Calculations on atomic aluminum adsorbed as a layer on Mo(111) (1.2 nm² cell) with optB88-vdW//rev-vdW-DF2 (remark: not checked against measurements; at best metastable in rev-vdW-DF2) yield a mean formation energy per adsorbate (17.5 per nm², against Al(s)) of -0.76 eV.
Calculations on the reaction [C5H7O2]* + HfCp2Me2 → Me* + [C5H7O2]Hf(C5H5)2Me* (HfCp2Me2 = bis(cyclopentadienyl)dimethylhafnium) at a full inhibitor layer of acetylacetone (enol) (bound by Hacac + OH* → C5H7O2* + H2O; 3.3 per nm²) on amorphous HfO2 with 6.7 OH per nm² (1.19 nm² cell, gas at 10 Pa) with transition-state theory on optB88-vdW//r2SCAN+rVV10 (remark: not checked against measurements; a higher saddle may lie on the way; an unconfirmed saddle; one patch of a glass that a learned potential made; with estimated vibrations) yield a Arrhenius activation energy of the reaction from the adsorbed state (250 °C) of 1.74 eV, a log10 of the rate constant of the reaction from the adsorbed state in s⁻¹ (250 °C) of -5.5 and a log10 of the forward rate per site in s⁻¹, ignoring the reverse reaction (250 °C) of -12.1.
With RPBE//rev-vdW-DF2, we obtain for Al(CH3CH(CH2)CH3)3F/Al3Ta(110) (Al-terminated) (remark: the same calculation in rev-vdW-DF2 missed its lab check) a formation energy (against Al(s), CH4(g), HF(g) and H2(g)) of 8.02 eV.
With r2SCAN on r2SCAN+rVV10 geometries, we obtain for a surface O atom (bonded to H and Si, and to Hf of the adsorbate; level with the adsorbate-free surface's top heavy atom) beside the adsorbed product of the step O-Hf(NEtMe)3* → O-Hf(NEtMe)(NMeCHMe)* + HNEtMe (earlier: Hf(NEtMe)4 binds at O-H and loses NEtMe as HNEtMe) on α-cristobalite SiO2(101) surface with 4.9 single silanol groups per nm² (coverage 0.61 per nm²) (remark: the product may have lower forms) a Bader charge of O (ground state) of -1.45 e and a Bader charge of O (with the core hole, counting its charge) of -0.89 e.